Computed values

With DFT (r2SCAN), we obtain for a neutral Te interstitial in Cd6Se5Te [Pmm2] (24-atom cell, from the pure elements) a ΔEf of 2.05 eV. Calculations on a neutral oxygen monovacancy in LaNi2O4 [I41/a, No. 88] (relative to the pure elements, supercell of 28 atoms) with hybrid DFT (HSE06) (remark: doubtful: it includes the strain energy of another functional's geometry) yield a ΔEf of 1.81 eV. With DFT (r2SCAN), we obtain for a neutral ruthenium monovacancy in Ru2BiO6 [P-31m, No. 162] (relative to the pure elements, supercell of 27 atoms) a ΔEf of 3.63 eV. Calculations on a neutral chromium monovacancy in spinel mercury chromium selenide (relative to the pure elements, supercell of 28 atoms) with DFT (PBEsol) yield a ΔEf of 2.58 eV. With SevenNet-0 (machine-learned potential), we obtain for a neutral barium monovacancy in Ba2Au3Sn4Ge [P-4m2, No. 115] (relative to the pure elements, supercell of 30 atoms) a ΔEf of 2.63 eV. With r2SCAN+rVV10, we obtain for a neutral oxygen monovacancy (site 1 of 4) in Cs2V5O13 [I4mm, No. 107] (relative to the pure elements, supercell of 40 atoms) (remark: doubtful: it includes the strain energy of another functional's geometry) a ΔEf of 4.26 eV. Calculations on a neutral native phosphorus interstitial in MgCu2P2O8 [P1, No. 1] (relative to the pure elements, supercell of 26 atoms) with r2SCAN+D4 (remark: doubtful: it includes the strain energy of another functional's geometry) yield a ΔEf of 2.68 eV. Calculations on a neutral magnesium monovacancy (7-fold site) in CaMg2AsSb [P3m1, No. 156] (relative to the pure elements, supercell of 45 atoms) with DFT (r2SCAN) yield a ΔEf of 2.80 eV.